Crystal; Symmetry; experiment; Theory; Remark; Formation enthalpy [eV per atom]
MgAg2; C2/c, monoclinic; -; HSE06; doubtful: it includes the strain energy of another functional's geometry; -0.16
Pb3Mg2S3Se2; R3m, rhombohedral; -; HSE06; -; -0.89
In2GaNSb2; P-4m2, tetragonal; -; PET-OMat-S (machine-learned potential); -; 0.14
La2Ni2Al; Immm, orthorhombic; -; HSE06; -; -0.44
Ba2BiInS5; Cmc21, orthorhombic; -; rev-vdW-DF2; doubtful: it includes the strain energy of another functional's geometry; -1.42
Cs2Na2OIBr; I4mm, tetragonal; -; MACE-MPA-0 (machine-learned potential); -; -1.48
InB3N3P; R3m, rhombohedral; -; LAK; doubtful: it includes the strain energy of another functional's geometry; -0.16
Li3Lu2ScPt3Sn3; Imm2, orthorhombic; -; PBEsol; -; -0.95
TaIn2F8; C2/m, monoclinic; -; HSE06; doubtful: it includes the strain energy of another functional's geometry; -2.71
barium monosulfide; P63/mmc, hexagonal; BaS (Fm-3m): formation enthalpy = -460.2 kJ/mol (298.15 K); HSE06; doubtful: it includes the strain energy of another functional's geometry; -2.23
gamma-Nb4N3; -; -; PET-OMat-S (machine-learned potential); -; -0.94
RuNi3Si2; P4mm, tetragonal; -; MS2; -; -0.40
ZrTaZn4; F-43m, cubic; -; r2SCAN; -; -0.21
Mo2CoP; Amm2, orthorhombic; -; SCAN+rVV10; doubtful: it includes the strain energy of another functional's geometry; -0.24
ZrAg5O3; P31m; -; AM05; -; -0.79
Hf3TaC; Pm-3m, cubic; -; r²SCAN+D3(BJ)+SOC; -; -0.28